First-principles data

Within DFT (PBEsol), the (11-20) face of Y2CSe (R-3m) (film thickness 5.6 Å) is found to have a DOS within ~0.2 eV of E_F of 0.595 states/eV per atom.
The (010) face of CoFe (P21/m) (film thickness 8.0 Å) was studied in DFT (PBE), where its magnetization M equals 2.28 μ_B/atom.
Within DFT (PBE), a neutral As vacancy (site 3 of 3) in a sheet of Si2AsP (36-atom cell) (remark: doubtful) is found to have a workfunction of 4.97 eV.
Within HSE06 hybrid DFT, TaVMo2O11 (R3m) is found to have a computed band-gap energy of 2.44 eV.
Within PET-MAD-S 1.6 (machine-learned potential), AgInSSe (R3m) is found to have a mean atomic volume of 21.2 Å3/atom.
Within r2SCAN meta-GGA, a nitrogen-on-carbon substitution (site 2 of 2) in 4H-silicon carbide (1/16 substitution) is found to have a unit-cell parameter a of 3.072 Å, a lattice parameter c of 10.05 Å, an average distance from the impurity site to the 4 nearest atoms of 1.919 Å and a change in average atomic volume of -0.520 %.
The (11-20) face of AlGaP2 (P3m1) (film thickness 9.7 Å) was studied in DFT (PBE), where its surface energy γ equals 0.73 J/m2.
A nanosheet of InGaSeTe (P3m1) (3L) was studied in PBEsol+D3(BJ) (remark: doubtful), where its valence band maximum below the vacuum level equals 5.09 eV.